Calculated properties

InAl₂ScN₄ (space group Pmmm, #47) / MACE-MPA-0+D3(BJ) (machine-learned potential) / V/N 10 Å³ per atom
Si2CGe (space group P3m1), Sb substituting for Si (3-fold site), 1 in 18 / DFT-PBE / substitution energy E_sub 0.6 eV
ilmenite-type NbLiO₃(101̄1), 8.7 Å thin film / HSE06@PBE / ionisation energy 8.5 eV
ZnMgSiO₄ (space group Imma, #74), neutral Si vacancy, relative to the pure elements, supercell of 28 atoms / MACE-MPA-0 (machine-learned potential) / E_f 13.1 eV
Tc (space group Fm-3m), (001) surface, 3.9 Å film / PBE+rVV10L / N(E) within ~0.2 eV of EF 1.283 states/eV per atom
MoRu3 (space group P63/mmc), V substituting for Mo, 16.7% V / DFT-r2SCAN / lattice constant a 5.451 angstrom / c-axis lattice parameter 4.317 angstrom / mean distance between the dopant and its 12 nearest neighbours 2.684 angstrom / volume change per atom -0.606 %
B2 AlRh(110) (space group Pm3̄m, #221), 12.7 Å thin film / DFT-PBE / vacuum work function 4.9 eV
Be₃MgO₄(010) (space group Cm, #8), 5.7 Å thin film / HSE06@PBE / electron affinity (EA) 1.7 eV
NbS2 (space group P63/mmc), neutral N interstitial, 24-atom cell / optB88-vdW (remark: doubtful) / N(E) within ~0.4 eV of EF 0.469 states/eV per atom
MoW(010) (space group Cmmm, #65), 9.0 Å thin film / EAM (force field) / specific surface energy 2.4 J m-2
CoFe₇ (space group Im3̄m, #229), neutral Fe vacancy (next to 8 Fe), 32 atoms/cell / DFT-PBEsol / avg. 1NN radial relaxation around the defect (+ outward, − inward) -0.069 angstrom / largest displacement of a host atom 0.069 angstrom
Hg₂K, (110) thin film, thickness ≈ 11 Å, In substituted for the outermost Hg / vdW-DF-cx / N(E) within ~0.2 eV of EF 0.569 states/eV per atom
AlB₂N₃(010) (space group Cm, #8), 5.3 Å thin film / HSE06@PBE / electron affinity (EA) 2.4 eV
Pt₂Nb(010) (space group Immm, #71), 9.9 Å thin film / MACE-MPA-0 (machine-learned potential) / specific surface energy 2.7 J m-2
Li₂PNO₆ (space group R32, #155) / DFT-PBE / C11 68.94 GPa / C12 37.43 GPa / C13 8.40 GPa / C33 60.51 GPa
PbMgLi₂ (space group P6₃/mmc, #194) / DFT-PBEsol / lattice constant a 4.864 angstrom / c-axis lattice parameter 8.631 angstrom / ρ 4.608 g/cm^3 / average nearest-neighbor distance 2.834 angstrom / closest atom–atom distance 2.808 angstrom
permingeatite (Cu₃SbSe₄), Cd atom occupying a Cu lattice site (site 1 of 2), 16.7% Cd doping / DFT-PBEsol (remark: doubtful: the average over energy may be far from the value at the Fermi level itself, and can even change the other way) / N(E) within ~0.4 eV of EF 0.407 states/eV per atom
SnSiO₄(010) (space group Cmmm, #65), 9.7 Å thin film / DFT-PBEsol / ionisation energy 7.0 eV
thortveitite-type Y₂Si₂O₇ / DFT-PBEsol / largest normal-mode wavenumber at the simulation cell's Brillouin-zone center 1067 cm⁻¹
Al₂GaInO₆ (space group R3, #146), neutral Al interstitial, relative to the pure elements, supercell of 40 atoms / SevenNet-0 (machine-learned potential) / E_f 1.8 eV
Sn₄Se₅S₃ (space group Cm, #8) / DFT (LDA) (remark: doubtful: the gap is so narrow that the bands may be inverted) / hole effective mass mh* harmonically averaged over directions 0.719 m0
Ni₆Pt₂GeSi₃ (space group Pm, #6), Al atom occupying a Si lattice site (site 1 of 3), 1 of 6 replaced / PET-OMAD-S (machine-learned potential) / substitution energy E_sub -0.4 eV
monoclinic HfO2 (space group P21/c), (001) surface, 7.9 Å film / PW91 / electron affinity (EA) 2.9 eV; vs measured: HfO2 (phase not stated): electron affinity 2.5 eV
2H-CdI₂ (space group P3̄m1, #164), two-dimensional (2D) nanosheet, 4 ML / PBE+D3(BJ) / electron affinity (EA) 3.9 eV
Bi₂Pb₃Sb₄Te₁₂, two-dimensional (2D) nanosheet / LAK / ionisation energy 5.2 eV
Si₆Ge₅Sn (space group P1, #1), neutral Si vacancy (site 4 of 6), relative to the pure elements, supercell of 24 atoms / DFT-r2SCAN (remark: doubtful) / E_f 2.1 eV
InAs, (110) thin film, ca. 11 Å thick / PBE+D3(BJ) / computed minimum direct band gap 0.679 eV
TiHfSrPbO₆ (space group Pmm2, #25) / DFT-PBE / computed maximum gap around the Fermi energy 2.432 eV / computed energy gap between occupied and unoccupied states 2.432 eV
Ga₄InAlSe₃S₃ (space group Cm, #8) / r2SCAN+D3(BJ) / formation enthalpy -0.8 eV atom⁻¹
Li2Mg3As2Se (space group P4/mmm), neutral Mg vacancy (6-fold site), 32-atom cell / DFT-PBEsol / avg. 1NN radial relaxation around the defect (+ outward, − inward) 0.135 angstrom / largest displacement of a host atom 0.300 angstrom
Pd(001), 9.8 Å thin film / rVV10 / vacuum work function 5.4 eV; vs measured: Pd (Fm-3m): work function 5.12 eV (given as minus the chemical potential of the bulk metal)
Co₈NbTi₃ (space group P4̄m2, #115), neutral Ti vacancy (next to 12 Co and 4 Ti), relative to the pure elements, supercell of 24 atoms / rev-vdW-DF2 (remark: doubtful: it includes the strain energy of another functional's geometry) / E_f 2.9 eV